{"formula": "(211) tetragonal In4Sb3Se surface", "sg": "I-42m, No. 121", "xc": "r²SCAN+rVV10", "surface energy [J/m²]": 0.4}
{"formula": "(111) orthorhombic CaY3CuAu3Si4 surface", "sg": "Cmcm, No. 63", "xc": "r2SCAN meta-GGA", "surface energy [J/m²]": 1.1}
{"formula": "(010) triclinic Mg3Zn16AlO(OH)20F19 surface", "sg": "P1, No. 1", "xc": "r2SCAN meta-GGA", "surface energy [J/m²]": 0.8}
{"formula": "(101) orthorhombic Ti2BiSb3 surface", "sg": "Fmm2, No. 42", "xc": "r2SCAN meta-GGA", "surface energy [J/m²]": 0.8}